When Sr3Ca3As4P2 (P-62m) is calculated with MACE-MPA-0 (machine-learned potential), the energy of formation is -1.1 eV per atom.

When Ta4NbC5 (I4/m) is calculated with r2SCAN, the calculated band gap is 0.0 eV.

When In4AlP4Sb (Imm2) is calculated with PBEsol (remark: without LO-TO splitting), the top optical phonon is 385 cm⁻¹.

When Sr substituting for Ba in BaMg2Ga6 (Immm) (1 in 4) is calculated with PBEsol, the substitution energy is 0.1 eV.

We ran LDA on a neutral Se antisite on the Ge site in Cu2HgGeSe2Te2 (Fmm2) (supercell size: 32 atoms) and found that its density of states within about 0.4 eV of the Fermi level is 0.237 states/eV per atom.

We ran r²SCAN+rVV10 on L10 titanium aluminide and found that its density of states within about 0.4 eV of the Fermi level is 0.820 states/eV per atom.

We ran rSCAN on Al8AsP3Sb4 (C2) (remark: doubtful: it includes the strain energy of another functional's geometry) and found that its energy of formation is -0.5 eV per atom.

When the (010) surface plane of Pt-Ag-Zn compound Pt5AgZn6 (Cmmm) (slab thickness = 6.0 Å) is calculated with r2SCAN (remark: doubtful), the work function is 4.8 eV.

We ran r²SCAN+rVV10 on Cu substituting for Ni (site 2 of 3) in PtNi3Ge4 (Pm) (16.7% Cu) and found that its density of states within about 0.4 eV of the Fermi level is 0.316 states/eV per atom.

We ran r2SCAN on N substituting for O (next to 2 Cd, 1 Ga and 1 In) in CdInGaO4 (Cm) (1 in 16) and found that its substitution energy is 4.6 eV.

We ran MACE-MPA-0 (machine-learned potential) on the Ni-Ag-Al compound NiAgAl2 (P4/mmm) and found that its volume is 14 Å³ per atom.

We ran HSE06 on a sheet of GeS (remark: doubtful) and found that its ionization potential is 7.1 eV.